First-principles data

[ωB97M-V/SMD//B3LYP-D4] second intermediate in the aqueous cleavage of the Si-N bond of Si(NH2)3-NHSiH3 (a cluster model of silicon nitride) by F⁻ with NH4⁺, 3 further explicit waters, etchant at 1 mol/L, its parts already together, associative path; at this point: adduct: Wiberg bond index (WBI) for the Si-N bond to the departing group = 0.39, IAO-derived charge of the silicon center = 1.77 e, IAO charge on the leaving N = -0.96 e, Wiberg bond index of the newly formed Si–F bond = 0.48
[ωB97M-V/SMD//B3LYP-D4] third transition state in the aqueous cleavage of the Si-N bond of Si(OSiH3)2(NH2)-NHSiH3 (a cluster model of silicon oxynitride) by H3PO4, 3 further explicit waters, etchant at 1 mol/L, associative path; at this point: Si-N breaks: Wiberg bond index (WBI) for the Si-N bond to the departing group = 0.14, IAO-derived charge of the silicon center = 1.91 e, IAO charge on the leaving N = -0.99 e
[ωB97M-V/SMD//B3LYP-D4] third transition state of OH⁻ attack on the silicon nitride model cluster SiF₃-NHSi(OH)₃ in aqueous solution (Si–N cleavage pathway), 3 further explicit waters, etchant at 1 mol/L, associative path; at this point: 2 H transfers: Wiberg bond index (WBI) for the Si-N bond to the departing group = 0.52, IAO-derived charge of the silicon center = 1.92 e, IAO charge on the leaving N = -1.09 e
[ωB97M-V/SMD//B3LYP-D4] third transition state in the aqueous cleavage of the Si-N bond of Si(OH)2-NH in the ring Si(OH)2NH(SiH2NH)2 (a cluster model of silicon nitride) by water (helped by H3PO4), 3 further explicit waters, etchant at 1 mol/L, associative path; at this point: H transfer: Wiberg bond index (WBI) for the Si-N bond to the departing group = 0.62, IAO-derived charge of the silicon center = 1.82 e, IAO charge on the leaving N = -1.10 e
[ωB97M-V/SMD//B3LYP-D4] the fifth transition state in the aqueous cleavage of the Si-N bond of Si(NH2)3-N(SiH3)2 (a cluster model of silicon nitride) by HF, 3 further explicit waters, etchant at 1 mol/L, associative path; at this point: Si-N breaks: Wiberg bond index (WBI) for the Si-N bond to the departing group = 0.27, IAO-derived charge of the silicon center = 1.76 e, IAO charge on the leaving N = -1.11 e
[ωB97M-V/SMD//B3LYP-D4] the fifth intermediate in the aqueous cleavage of the Si-N bond of Si(NH2)2F-NHSiH3 (a cluster model of silicon nitride) by water (helped by NH4⁺), 3 further explicit waters, etchant at 1 mol/L, associative path; at this point: adduct: Wiberg bond index (WBI) for the Si-N bond to the departing group = 0.61, IAO-derived charge of the silicon center = 1.80 e, IAO charge on the leaving N = -1.17 e
[ωB97M-V/SMD//B3LYP-D4] third transition state in the aqueous cleavage of the Si-N bond of Si(SiH3)(NH2)2-NHSiH3 (a cluster model of silicon-rich nitride) by H3PO4, 3 further explicit waters, etchant at 1 mol/L, associative path; at this point: 3 H transfers: Wiberg bond index (WBI) for the Si-N bond to the departing group = 0.66, IAO-derived charge of the silicon center = 1.35 e, IAO charge on the leaving N = -1.07 e
[ωB97M-V/SMD//B3LYP-D4] intermediate in the aqueous cleavage of the Si-N bond of Si(OH)3-NHSiH3 (a cluster model of silicon nitride) by HF with H3O⁺, 3 further explicit waters, etchant at 1 mol/L, its parts already together, associative path; at this point: adduct: Wiberg bond index (WBI) for the Si-N bond to the departing group = 0.43, IAO-derived charge of the silicon center = 1.91 e, IAO charge on the leaving N = -0.94 e, Wiberg bond index of the newly formed Si–F bond = 0.53
[ωB97M-V/SMD//B3LYP-D4] first transition state in the aqueous cleavage of the Si-N bond of Si(NH2)3-NHSiF3 (a cluster model of silicon nitride) by HF with H3O⁺, 3 further explicit waters, etchant at 1 mol/L, its parts already together, associative path; at this point: Si-O forms and H transfer: Wiberg bond index (WBI) for the Si-N bond to the departing group = 0.72, IAO-derived charge of the silicon center = 1.77 e, IAO charge on the leaving N = -1.22 e, Si-O WBO (bond being formed) = 0.15
[ωB97M-V/SMD//B3LYP-D4] first transition state in the aqueous cleavage of the Si-N bond of Si(OH)3-NH2 (a cluster model of silicon nitride) by acid hydrolysis with H3O⁺, 3 further explicit waters, etchant at 1 mol/L, associative path; at this point: Si-O forms: Wiberg bond index (WBI) for the Si-N bond to the departing group = 0.51, IAO-derived charge of the silicon center = 1.89 e, IAO charge on the leaving N = -0.78 e, Si-O WBO (bond being formed) = 0.21
[ωB97M-V/SMD//B3LYP-D4] the first intermediate in the aqueous cleavage of the Si-N bond of Si(NHSiH3)2(OH)-NHSiH3 (a cluster model of silicon nitride) by NH2O⁻, 3 further explicit waters, etchant at 1 mol/L, associative path; at this point: adduct: Wiberg bond index (WBI) for the Si-N bond to the departing group = 0.60, IAO-derived charge of the silicon center = 1.71 e, IAO charge on the leaving N = -1.16 e
[ωB97M-V/SMD//B3LYP-D4] fourth transition state in the aqueous cleavage of the Si-N bond of Si(NH2)2F-NHSiH3 (a cluster model of silicon nitride) by water (helped by NH3), 3 further explicit waters, etchant at 1 mol/L, associative path; at this point: H transfer: Wiberg bond index (WBI) for the Si-N bond to the departing group = 0.55, IAO-derived charge of the silicon center = 1.78 e, IAO charge on the leaving N = -1.03 e
[ωB97M-V/SMD//B3LYP-D4] sixth intermediate in the aqueous cleavage of the Si-N bond of Si(NH2)2F-NHSiH3 (a cluster model of silicon nitride) by H2O2 (keeping its O-O bond), 3 further explicit waters, etchant at 1 mol/L, associative path; at this point: adduct: Wiberg bond index (WBI) for the Si-N bond to the departing group = 0.43, IAO-derived charge of the silicon center = 1.80 e, IAO charge on the leaving N = -0.94 e
[ωB97M-V/SMD//B3LYP-D4] the second intermediate in the aqueous cleavage of the Si-N bond of Si(NH2)3-NH2 (a cluster model of silicon nitride) by HO2⁻ (keeping its O-O bond), 3 further explicit waters, etchant at 1 mol/L, associative path; at this point: adduct: Wiberg bond index (WBI) for the Si-N bond to the departing group = 0.72, IAO-derived charge of the silicon center = 1.71 e, IAO charge on the leaving N = -1.02 e, Wiberg bond index of the newly formed Si–O bond = 0.58
[ωB97M-V/SMD//B3LYP-D4] the second intermediate in the aqueous cleavage of the Si-N bond of Si(NHSiH3)3-NH2 (a cluster model of silicon nitride) by H3PO4 with H3O⁺, 3 further explicit waters, etchant at 1 mol/L, its parts already together, associative path; at this point: adduct: Wiberg bond index (WBI) for the Si-N bond to the departing group = 0.43, IAO-derived charge of the silicon center = 1.72 e, IAO charge on the leaving N = -0.77 e, Wiberg bond index of the newly formed Si–O bond = 0.51
[ωB97M-V/SMD//B3LYP-D4] second TS on the Si-N cleavage pathway for the reaction between NH₂O⁻ and the silicon nitride model cluster Si(NH₂)₃-N(SiH₃)₂ (solvent: water), 3 further explicit waters, etchant at 1 mol/L, associative path; at this point: Si-N breaks: Wiberg bond index (WBI) for the Si-N bond to the departing group = 0.14, IAO-derived charge of the silicon center = 1.75 e, IAO charge on the leaving N = -1.37 e